Calculated properties

crystal; symmetry; theory; result
MnFe2Co3; P-3m1, #164; DFT (r2SCAN); K0 206 GPa
NbVCo; Amm2; DFT (r2SCAN); "maximum atomic magnetic moment μ_max 1.48 Bohr magnetons; spontaneous magnetization 0.00 T; absolute spin polarisation at the Fermi level 0.00 %; lowest energy among non-FM spin configurations, referenced to FM -10 meV per magnetic atom"
Cu2ZnGeTeS3; P1, #1; r2SCAN+rVV10; total magnetic moment per atom 0.00 μB/atom
Nb3SeS3; P63/m, #176; DFT (r2SCAN); total magnetic moment per atom 0.00 μB/atom